Simulation summary

r2SCAN+rVV10 gives beta-Mg<sub>3</sub>As<sub>2</sub> (without spin polarization) an E<sub>f</sub> of -0.76 eV per atom. Measurements on Mg3As2 (phase not stated) find a formation enthalpy of -440 kJ/mol, or -0.91 eV/atom (298 K, Knudsen effusion mass spectrometry).

DFT-r2SCAN predicts that HgBeS2 (I-42d) has an E<sub>f</sub> of -0.69 eV per atom.

DFT-r2SCAN predicts that Ba4As2Se (Cc) has a net spin moment of 0.00 Bohr magnetons per atom.

DFT-PBEsol predicts that Mg<sub>8</sub>TeO<sub>32</sub>S<sub>7</sub> (Cmm2) has a net spin moment of 0.00 Bohr magnetons per atom.

r2SCAN+rVV10 gives SnSbSe<sub>2</sub>S<sub>2</sub> (P-3m1) an E<sub>f</sub> of -0.31 eV per atom.

r2SCAN+U predicts that VO (Cmcm) has a maximum magnetic moment on an individual atom of 2.11 μB, a spontaneous magnetization of 0.00 T and an energetic preference for ferromagnetism over the lowest-lying alternative ordering of -508 meV per magnetic atom.

DFT-r2SCAN gives GaAu<sub>2</sub>Pt<sub>4</sub>Ni<sub>26</sub>Ge<sub>30</sub>B (Pm) a net spin moment of 0.00 Bohr magnetons per atom.

r2SCAN+U+rVV10 gives Ga<sub>2</sub>CuSi<sub>4</sub>O<sub>12</sub> (P2<sub>1</sub>) a volume per atom of 11.5 Å³ per atom.

r2SCAN+rVV10 gives RhAgS<sub>2</sub> (P6<sub>3</sub>/mmc) a net spin moment of 0.00 Bohr magnetons per atom.

DD-r2SCANH with spin-orbit coupling gives Al<sub>2</sub>ZnSiN<sub>4</sub> (Cm) a calculated bandgap energy of 5.95 eV.

DFT-r2SCAN predicts that Sc<sub>15</sub>RbO<sub>4</sub> (P-3m1) has a theoretical density of 3.43 g/cm3, an energy relative to the most stable decomposition products of 69 meV per atom, a cohesion energy of 4.84 eV per atom and a density of states at the Fermi level of 0.54 per eV per atom.

DFT-r2SCAN gives Sn<sub>5</sub>PbPt<sub>3</sub> (Imm2) an E<sub>f</sub> of -0.40 eV per atom.

DFT-HSE06 gives Al<sub>2</sub>GaLiO<sub>2</sub>N<sub>2</sub> (Pmc2<sub>1</sub>) a calculated E<sub>g</sub> (direct) of 4.66 eV, a calculated fundamental gap including spin–orbit effects of 4.66 eV, a theoretical density of 3.78 g/cm3 and an energy relative to the most stable decomposition products of 19 meV per atom.

DFT-r2SCAN gives a (11-2)-oriented HoNaP<sub>4</sub>O<sub>12</sub> surface (P2<sub>1</sub>/c) a surface energy of 0.77 J/m².

DFT-r2SCAN predicts that the (111) surface of MgZnSnIrSbO8 (P2) (remark: may be polar) has a surface energy of 1.12 J/m².

DFT-r2SCAN predicts that a (110)-oriented Mg<sub>3</sub>As<sub>2</sub>O<sub>8</sub> surface (P2<sub>1</sub>/c) has an ionisation energy of 7.51 eV.

DFT-r2SCAN predicts that Hf<sub>9</sub>K<sub>2</sub>N<sub>12</sub> (C2/m) has a volume per atom of 14.0 Å³ per atom.

DFT-r2SCAN predicts that the (0001) surface of HfGa2Al (P-3m1) has a work function φ of 4.40 eV.

DFT-r2SCAN predicts that a (010)-oriented ReNb<sub>7</sub>Ta<sub>7</sub>IrO<sub>40</sub> surface (Cm) has a surface energy of 1.15 J/m².

the study of doping limits (r2SCAN, against HSE06's band edges) gives Al<sub>4</sub>CO<sub>4</sub> (Cmc2<sub>1</sub>) a p-type doping limit above the VBM of 1.38 eV and an n-type pinning energy below the CBM of -0.44 eV.

DFT-r2SCAN predicts that AlZn<sub>5</sub>Re (Immm) has a theoretical density of 8.41 g/cm3, an energy relative to the most stable decomposition products of 44 meV per atom, a cohesion energy of 2.73 eV per atom and a density of states at the Fermi level of 0.27 per eV per atom.

DFT-r2SCAN predicts that the (001) surface of Hf2GaAl (P21/c) has a work function φ of 3.34 eV.

DFT-r2SCAN predicts that the (100) surface of Ca3Sc2Hf5N10 (C2/m) has a surface energy of 1.02 J/m².

r2SCAN+rVV10 gives VTe<sub>4</sub> (P4/mcc) a vertical energy gap from the conduction band edge to the next band up of 0.66 eV, a minimum VB1–VB2 splitting over states near the VBM of 0.00 eV, a hole effective mass in the lightest direction of 0.31 m0, a highest hole effective mass in any crystal direction of 14.98 m0, a magnitude of the exchange splitting of the valence band edge of 0.00 eV and an energy separation between the highest and second-highest valence bands at the VBM k-point of 0.03 eV.

DFT-r2SCAN gives Bi<sub>3</sub>YO<sub>6</sub> (Im-3m) a bulk modulus K of 101 GPa.

DFT-r2SCAN predicts that the (111) surface of PaPt5Si (P4/mmm) has a work function φ of 4.40 eV.

DFT-r2SCAN predicts that the (001) surface of Lu3Y4Pd4 (I4/mmm) has a surface energy of 0.99 J/m².

DFT-r2SCAN gives MoTa<sub>2</sub>C<sub>3</sub> (Immm) a theoretical density of 12.56 g/cm3, an energy relative to the most stable decomposition products of 100 meV per atom, a cohesion energy of 7.81 eV per atom and a density of states at the Fermi level of 0.37 per eV per atom.

r2SCAN+U predicts that FeMg<sub>12</sub>O<sub>13</sub> (R-3) has a volume per atom of 9.4 Å³ per atom.

r2SCAN+rVV10 gives ScHgIO<sub>6</sub> (P312) a theoretical density of 6.62 g/cm3, an energy relative to the most stable decomposition products of -4 meV per atom and a cohesion energy of 3.96 eV per atom.

r2SCAN+U gives V<sub>4</sub>NiMg<sub>3</sub>P<sub>16</sub>O<sub>48</sub> (P2) a bulk modulus K of 69 GPa.

DFT-r2SCAN predicts that a (100)-oriented AlPd<sub>5</sub>Ni<sub>4</sub>Ti<sub>2</sub> surface (P4/mmm) (without spin polarization) has a surface energy of 2.19 J/m².